Calculated properties

compound & space group & method & density of states within about 0.2 eV of the Fermi energy [states/eV per atom] \\
\hline
W2NbCN2 & P3m1 & PW91 & 0.338 \\